Q: What does r2SCAN meta-GGA give for trigonal SrBe2P2 (P-3m1)?
A: The volume is 17.4 Å³/atom.

Q: What does r2SCAN meta-GGA give for cubic LiEu2In (Fm-3m)?
A: The volume is 30.9 Å³/atom.